First-principles data

At the DFT (r2SCAN) level, Hg$_{5}$S$_{3}$Se$_{2}$ (space group Cm, monoclinic) (uniaxial strain ∥ [010]: +1.6%) shows a calculated band gap of 0.00 eV.

According to vdW-DF-cx, AgNi$_{4}$PdSn$_{8}$ (space group C2/m, monoclinic) ((001) plane strained biaxially by -3%, remaining dimensions unchanged) has a calculated band gap of 0.00 eV.

At the hybrid DFT (HSE06) level, Sn3Br2I4 (space group P-3m1) shows a calculated band gap of 2.22 eV.

At the HSE06+D3 level, Br$_{3}$NbO (space group Aem2, orthorhombic) shows a calculated band gap of 3.01 eV.